Computed values

compound	space group	case	theory	remark	result
InGaAl2O6	R3	V_In[0], 40-atom simulation cell	PW91	-	M_tot per cell 3 μ_B; maximum atom-resolved spin moment 0.552 μ_B
Ga8Se5S3	P3m1	Fe substituting for Ga (site 7 of 8), 1 in 24	PBE+D3(BJ)	doubtful: the moment doesn't fit the electron count, so bands are partly filled on this k-mesh	M_tot per cell 4.125 μ_B; maximum atom-resolved spin moment 3.110 μ_B
GaF3	R-3c	S_F, 16.7% S doping	DFT (PBEsol)	-	M_tot per cell 1 μ_B; maximum atom-resolved spin moment 0.483 μ_B
aktashite (Cu6Hg3As4S12)	-	As_S[0] (site 4 of 4), 25-atom simulation cell	DFT-LDA	doubtful	M_tot per cell 0.151 μ_B; maximum atom-resolved spin moment 0.039 μ_B
Ge3Si3N8	P-6	In_Ge, 1 out of 6	AM05	doubtful: the moment doesn't fit the electron count, so bands are partly filled on this k-mesh	M_tot per cell 0.795 μ_B; maximum atom-resolved spin moment 0.183 μ_B
beta-Sn3N4	P63/m	Ga substituting for Sn, 1 in 12	DFT-LDA	doubtful	M_tot per cell 0.149 μ_B; maximum atom-resolved spin moment 0.086 μ_B
La2ScAlO6	R-3	Cd_Al, 1 out of 4	DFT (PBEsol)	-	M_tot per cell 1 μ_B; maximum atom-resolved spin moment 0.141 μ_B
In2GaAs2Sb	Cm	V_Ga[0], 30-atom simulation cell	DFT (PBE)	doubtful	M_tot per cell 0.252 μ_B; maximum atom-resolved spin moment 0.044 μ_B
Ba2TiPbO6	P4mm	neutral Ba vacancy, 30-atom cell	DFT (PBE)	-	M_tot per cell 1.99 μ_B; maximum atom-resolved spin moment 0.176 μ_B
GeSi11	Cm	neutral Si vacancy (site 9 of 11), 36-atom cell	DFT (PBE)	doubtful	M_tot per cell 0.500 μ_B; maximum atom-resolved spin moment 0.282 μ_B
Ga3AlN4	P-43m	V_Al[0], 32-atom simulation cell	DFT (PBE)	-	M_tot per cell 3 μ_B; maximum atom-resolved spin moment 0.463 μ_B
S	P3_121	Bi_S, 1 out of 27	r²SCAN+D4	-	M_tot per cell 1 μ_B; maximum atom-resolved spin moment 0.394 μ_B
BaSrTi2O6	P4mm	V_Ti[0] (site 1 of 2), 30-atom simulation cell	PW91	-	M_tot per cell 3.94 μ_B; maximum atom-resolved spin moment 0.544 μ_B
ZnCdGeSiO6	R3	Ga_Si, 1 out of 4	DFT (PBEsol)	-	M_tot per cell 1 μ_B; maximum atom-resolved spin moment 0.077 μ_B
CaCN2	C2/m	V_C[0], biaxial ε∥ = -0.5% on (0001), 32 atoms/cell	WC	doubtful	M_tot per cell 2 μ_B
Mg4HfN4	P-43m	N_i[0], 36-atom simulation cell	DFT (PBEsol)	-	M_tot per cell 1 μ_B; maximum atom-resolved spin moment 0.300 μ_B